{"formula": "pristine NiSi(010) in the Pnma setting with b as the smallest lattice parameter", "case": "surface Ni atom (bonded to H and 4 Si, and to Si of the adsorbate; 0.2 Å above the adsorbate-free surface's top heavy atom) beside intact adsorbed SiH2(NMe2)2, coverage 0.89 per nm²", "xc": "RPBE ΔSCF on r2SCAN+rVV10 geometries", "remark": "its lab check passed, but had no case like this; the thin slab distorts; the surface is metastable, as it has a lower form; its calibration, in a metal, may not carry over", "Ni 2p3/2 binding energy (referenced to the Fermi level, calibrated to one measured line) [eV]": 853.64}
{"formula": "bare NiAl(110)", "case": "surface Ni atom (bonded to 6 Al and 4 Ni, and to C of the adsorbate; level with the adsorbate-free surface's top heavy atom) beside reacted Ni(CO)4 (split into C3NiO3 (on Al and Ni) and CO (on Ni)), coverage 1.08 per nm²", "xc": "r2SCAN ΔSCF on r2SCAN+rVV10 geometries", "remark": "its lab check passed, but had no case like this; other products may be lower", "Ni 2p3/2 binding energy (referenced to the Fermi level, calibrated to one measured line) [eV]": 853.77, "Ni 2p3/2 BE shift from the substrate signal [eV]": 0.90, "initial-state term of ΔE_B(Ni 2p3/2) relative to the substrate line [eV]": 0.97, "final-state contribution to the Ni 2p3/2 core-level shift relative to the substrate peak [eV]": -0.07}
{"formula": "gaseous tetracarbonylnickel (Ni(CO)4)", "case": "Ni atom (bonded to 4 C), isolated molecule", "xc": "PBEsol ΔSCF on r2SCAN+rVV10 geometries", "remark": "its lab check passed, but lacked some of these elements; its calibration, in a metal, may not carry over; less sure for a transition metal in a compound", "Ni 2p3/2 core ionization energy (vacuum-level reference, calibrated using one measured peak) [eV]": 861.77}
{"formula": "clean Ni(100) surface", "xc": "r2SCAN ΔSCF on r2SCAN+rVV10 geometries", "remark": "its calibration, in a metal, may not carry over", "bulk Ni 2p3/2 BE (interior line, vs. E_F, calibrated to one measured peak) [eV]": 852.14}